Simulation summary

* Sc3CrC4 in Immm: r²SCAN formation energy -0.55 eV per atom
* Al$_2$Cu$_2$SeS$_3$ in C2, #5: r2SCAN shifted to the HSE06 gap refractive index at 589 nm for light polarized along a 2.52, real part of the refractive index for E ∥ b at 589 nm 2.54, refractive index at 589 nm normal to the ab plane 2.54
* barium trimolybdate in P2$_1$/c, #14: r²SCAN single-crystal elastic constant C11 57.1 GPa, single-crystal elastic constant C12 39.7 GPa, single-crystal elastic constant C13 19.1 GPa, single-crystal elastic constant C22 156 GPa, single-crystal elastic constant C23 49.2 GPa, single-crystal elastic constant C33 97.7 GPa
* CrYK$_2$Se$_4$ in P2/m, #10: r2SCAN+rVV10 centre of gravity of the occupied Se 4p states with respect to the top of the valence band -1.98 eV
* Cu$_2$BiNaO$_4$ in P4/nmm, #129: r2SCAN shifted to the HSE06 gap ordinary refractive index at 589 nm 2.64, refractive index along the c axis at 589 nm 2.03
* NaSi$_2$BO$_6$ in C2/c, #15: r2SCAN shifted to the HSE06 gap static refractive index n(0) 1.55, optical dielectric constant 2.39, refractive index at 589 nm 1.55, long-wavelength birefringence 0.015, birefringence (λ = 589 nm) 0.015, Abbe value 90
* Ba$_3$Na$_4$As$_4$ in Immm, #71: HSE06 calculated bandgap 0.54 eV
* Ir$_3$NbLa$_2$Ge$_4$ in P-4m2, #115: r²SCAN nearest-neighbour bond length d(Ir–Ge) 2.49 Å, nearest-neighbour bond length d(Nb–Ge) 2.63 Å, nearest-neighbour bond length d(La–Ge) 3.25 Å
* MgCa$_2$SrBr$_8$ in P2/m, #10: r2SCAN + SOC spin splitting ΔE$_{VB}$ 0.00 meV, k-linear spin-splitting coefficient of the valence band 0.00 eV Å, conduction-band spin splitting 0.00 meV, conduction-band spin-splitting constant α 0.00 eV Å
* VFe2Ir in P4/mmm: r²SCAN magnetization 0.84 T, DOS spin polarization at E$_F$ -72 %
* SnAg$_2$Se$_3$ in Fdd2, #43: r2SCAN+rVV10 single-crystal elastic constant C44 16.9 GPa, single-crystal elastic constant C55 17.5 GPa, single-crystal elastic constant C66 8.7 GPa
* C$_7$H$_{14}$BiNO$_2$S$_2$ in P2$_1$, #4: r2SCAN + SOC spin splitting ΔE$_{VB}$ 9 meV, conduction-band spin splitting 210 meV, conduction-band spin-splitting constant α 0.72 eV Å
* CuCaSrSi$_3$ in Fmmm, #69: r²SCAN optical reflectivity R at 450 nm 43 %, optical reflectivity R at 550 nm 40 %, optical reflectivity R at 633 nm 40 %, optical reflectivity R at 650 nm 40 %
* Rh$_3$Fe$_2$ in C2/m, #12: r²SCAN plasma energy ħω_p 3.90 eV, v$_F$,rms 2.84 ×10⁵ m/s, interconnect figure of merit ρλ 10.0 ×10⁻¹⁶ Ω m², lowest free-carrier plasma energy 2.25 eV, largest principal plasma frequency 5.40 eV, ρλ along the most favorable axis 5.71 ×10⁻¹⁶ Ω m²
* neptunium tetrabromide in P2/c, #13, 237Np Mössbauer spectroscopy: r2SCAN+rVV10 δ$_{IS}$ (Np, rel. to NpAl$_2$) -2 mm/s
* IrLiK$_2$H$_6$ in P-3m1, #164: r2SCAN + SOC r2SCAN+SOC band gap 3.37 eV